Calculated properties

Q: What does RPBE//r2SCAN+rVV10 give for a neutral In atom on Ge's site in Ge(001)-(2×1):Cl (surface supercell of 1.28 nm²) (remark: r2SCAN+rVV10 missed its lab check)?
A: The segregation energy from the ninth atomic layer to the sixth atomic layer (negative if favourable) is -0.02 eV and the segregation energy from the ninth atomic layer to the top atomic layer, with that site's Cl gone to the gas as ½ Cl2 (negative if favourable) is 1.13 eV.

Task: estimate the r2SCAN + transition-state theory with r2SCAN vibrations result for the Hf adatom on Hf/Si-terminated C49 HfSi2(001) (ideal cut) (remark: this method missed its lab check on pure metals' adatoms; its lowest form is Hf on Si's site plus Si adatom; a lower path may exist; uses lower magnetic states in which it wasn't relaxed; this ideal face wouldn't be stable in equilibrium).
Answer: log10 of the defect's own diffusion coefficient in cm²/s at 300 °C (along [100]) -13.6, log10 of the surface mass-transport diffusivity δD in cm³/s at 100 °C (along [100], stoichiometric crystal) -55.7, log10 of the surface mass-transport diffusivity δD in cm³/s at 300 °C (along [100], stoichiometric crystal) -39.5 and log10 of the surface mass-transport diffusivity δD in cm³/s at 400 °C (along [100], stoichiometric crystal) -35.0